## NiO (R3̄m, No. 166), neutral vacant O site, 28-atom simulation cell
DFT-PBE results
max. atomic spin moment m_s: 1.351 μB

## GaAl₃O₆ (R3, No. 146), substitutional Si on the Al site (site 3 of 3), x_Si = 16.7%
DFT-PBEsol results
unit-cell edge length a: 4.855 Å
lattice parameter c: 13.28 Å
mean distance between the dopant and its 6 nearest neighbours: 1.825 Å
relative variation of the volume per atom: 2.167 %

## HfSn₂Se₆ (C2/m, No. 12)
PBE+D3(BJ) results
formation energy per atom: -0.7 eV atom⁻¹

## K₂ZnTe₂ (Ibam, No. 72)
BLYP results
remark: doubtful: it includes the strain energy of another functional's geometry
formation energy per atom: -1.0 eV atom⁻¹

## NbP (P6̄m2, No. 187)
DFT-PBEsol results
mean atomic volume: 16 Å^3/atom

## MgZnTi₂O₆ (R3, No. 146)
DFT-PBE results
mixing energy relative to ZnTiO₃ and MgTiO₃ in the R3̄ structure: -2.639 meV atom⁻¹

## Ba2SnPbHf4O12 (Pmm2)
DFT-PBE results
remark: doubtful
directionally averaged hole effective mass (harmonic mean): 2.381 m_e

## WGeSi (C2/m, No. 12), (100) surface, t_film = 12.4 Å
DFT-PBE results
workfunction: 4.6 eV

## Ga₂AlPAs₂ (Cm, No. 8), (010) surface, t_film = 4.0 Å
DFT-PBEsol results
surface energy γ: 0.6 J m⁻²

## Ti₂Br₃Cl₅ (P1, No. 1)
PBE+D3(BJ) results
mean atomic volume: 27 Å^3/atom

## MnFeSe₂ (P3̄m1, No. 164)
PET-OMat-S (machine-learned potential) results
compression modulus: 106 GPa

## HfVSe₄ (P2/m, No. 10)
PBE+D3(BJ) results
density of states N(E) averaged over approximately E_F ± 0.2 eV: 0.454 states/eV per atom
spin polarization ratio near the Fermi energy: 69.59 %
max. atomic spin moment m_s: 1.231 μB